Calculated properties

According to r²SCAN+D3(BJ), Cs2LiSbBr6 in Amm2 (remark: doubtful: it includes the strain energy of another functional's geometry) has a ΔEf of -1.6 eV/atom. At the vdW-DF-cx level, an Al_Ge center in Ti4Si3Ge in Fmmm (1 in 4) shows a density of states N(E) averaged over approximately EF ± 0.4 eV of 0.608 states/eV per atom.